DFT-PBE gives LiSc2Ga2 in P4/mbm, no. 127 ((100) biaxial strain, ε = -2.4%) a density of states within about 0.2 eV of the Fermi level of 0.774 states/eV per atom, an energy relative to the unstrained cell of 8.551 meV/atom and a mean in-plane stress, positive in tension of -2.943 GPa.

DFT-PBE gives rhombohedral LaAlO3 in R-3c, no. 167 a density of 6.341 g/cm³, a mean distance to the nearest neighbour of 2.039 Å, a lattice constant a of 5.421 Å, a lattice constant c of 13.21 Å and a shortest distance from Al to another atom of 1.925 Å. As measured, it has a density of 6.51 g/cm³ (rhombohedral perovskite) and a = 3.79 Å (pseudo-cubic perovskite, single crystal, pseudo-cubic lattice parameter).